Computed values

Q: What does r²SCAN+rVV10 give for the reaction O-[C2H6ClSi]* + HfCl4 → O-HfCl3* + [C2H6ClSi]Cl at a full inhibitor layer of dichlorodimethylsilane (bound by SiMe2Cl2 + H* → SiC2H6Cl* + HCl; 3.3 per nm²) on amorphous HfO2 with 6.7 OH/nm² (1.19 nm² supercell) (remark: not checked against measurements; from a constrained structure, not a true saddle; one patch of a glass that a learned potential made)?
A: The transition-state energy (relative to the separated reactants) is 1.65 eV and the activation barrier (from the adsorbed state) is 2.33 eV.

Q: What does r²SCAN+rVV10 give for the reaction [C7H8N]* + MoCl5 → Cl* + [C7H8N]MoCl4* at a full inhibitor layer of p-toluidine (bound by toluidine → C7H8N* + ½ H2; 5.6 per nm²), less one molecule per cell, on bare TiN(100) (1.78 nm² cell) (remark: not checked against measurements)?
A: The reaction energy (from the separated reactants to the separated products) is 0.87 eV.